crystal & case & method & remark & electronic density of states near the Fermi level (within about 0.2 eV) [states/eV per atom] \\
\hline
HfSTe & nanosheet, biaxial in-plane strain ε = +0.5% & DFT-PBEsol & doubtful & 0.210 \\